Simulation summary

Formula  Symmetry  System  Theory  Remark  Result
a-In-Ga-O (cation ratio In:Ga = 1:1)  -  Ga atom (bonded to 4 O; 3.32 Å from the defect) at interstitial H (charge -1; as H on metal; nearest metals In at 1.8 Å, In at 2.1 Å, In at 3.1 Å, Ga at 3.3 Å and Ga at 3.3 Å)  r2SCAN  not checked against measurements; a learned potential made the glass; usually not the lowest form at this charge; includes a lasting rearrangement of the glass; without the cell's charged background, about 0.2 eV higher per unit of positive charge; with the core hole its sign may differ  initial-state Ga 1s binding-energy shift (relative to its element's mean in the defect-free film) -0.07 eV; initial-state Ga 1s binding-energy shift (relative to the same atom without the defect) 0.04 eV
c-diindium trioxide  -  interstitial nitrogen (N_i), total magnetic moment 1 μB for q = +2 and 2 μB for q = +1  r2SCAN  from an extrapolated curve; such values missed their lab check  relaxation energy (charge +2, from the geometry of charge +1) 2.37 eV; relaxation energy (charge +1, from the geometry of charge +2) 3.29 eV
B-Nb2O5  C2/c  interstitial Ni  HSE06  a lower state may be missing; less sure for a partly filled d or f shell; a charge may not be stable; the host's gap is unsure; this method missed its lab check  transition level above valence band (+4/+3) 0.82 eV; transition level below conduction band (+4/+3) 3.27 eV; transition level above valence band (+3/+2) 1.05 eV; transition level below conduction band (+3/+2) 3.04 eV; transition level above valence band (+2/+1) 3.87 eV; transition level below conduction band (+2/+1) 0.21 eV
monoclinic ZrO2  P21/c  C on O's site next to Sc on Zr's site, charge 0, spin 1/2, on the O site with 3 Zr at a mean 2.09 Å, about C1 symmetry, nucleus: O with 3 Zr at 2.15 to 2.25 Å and 1 Sc at 2.21 Å, 2.66 Å from the atom with the most spin  r2SCAN on HSE06 geometries  this charge is never the stable one  quadrupole coupling eQVzz/h of ¹⁷O 0.78 MHz; net spin on the atom (in its Voronoi cell) 0.043 electrons